alpha-quartz silica, Ge_Si-Li_i, charge +1, atom: Ge with 4 O at 1.72 to 1.77 Å, part of the defect
functional: HSE06 ΔSCF on r2SCAN geometries
remark: such values missed their lab check
Ge 2p core-level binding energy shift relative to substitutional Ge on the Si site in charge state 0: 0.99 eV